Calculated properties

| formula | space group | system | method | longest Ta–neighbour distance in the first coordination sphere [Å] | mean lateral strain ε_lat [%] |
|---|---|---|---|---|---|
| Ta2O5 | #8 | +1.5% uniaxial strain along [001] | GGA-PBE | 2.293 | -0.346 |